Formula & Symmetry & Case & Theory & Remark & Electron effective mass [m₀] & expt. \\
\hline
trigonal elemental selenium & - & biaxial ε_∥ = +2.4%, (0001) plane & DFT (LDA) & - & 0.12 & - \\
3R-moly disulfide & - & +2.4% axial strain in the [11-20] direction & DFT (LDA) & doubtful & 0.65 & MoS2 (P63/mmc): electron mass = 0.85 m_e (approximate, electron-doped surface layer, density of order 1e13 cm-2, ARPES) \\
Ge4 S1 Se3 & Cm & - & rev-vdW-DF2 & - & 0.24 & - \\
magnesium cadmium calcium selenide (Mg2CdCaSe4) & Cm & biaxial ε_∥ = +3%, (001) plane & PBE+D3 & - & 0.18 & - \\
intermetallic CaMg2Bi2 & P-3m1 & +3% axial strain in the [0001] direction & DFT-PBEsol & - & 0.04 & - \\
SiC (carborundum) & P-6m2 & -2% axial strain in the [1-100] direction & rev-vdW-DF2 & - & 0.38 & unstrained SiC (alpha, wurtzite, P63mc): electron mass = 0.6 m_e (300 K) \\
yttrium scandium aluminum nitride (YSc2AlN4) & P4mm & - & DFT-PBE & - & 0.23 & - \\
As2 Fe1 Pd1 Se2 & P2_1 & external pressure of 2.5 GPa & DFT-PBEsol & doubtful & 1.02 & - \\
potassium silver sulfide (K5AgS3) & P-62m & - & PW91 & - & 0.32 & - \\
scandium indium nitride (Sc3In2N5) & C2/m & - & DFT-PBE & - & 0.48 & - \\
magnesium cadmium oxide (Mg3CdO4) & C2/m & - & vdW-DF-C09 & - & 0.27 & - \\
calcium cadmium fluoride (CaCdF4) & Cmmm & - & DFT-PBE & - & 0.58 & - \\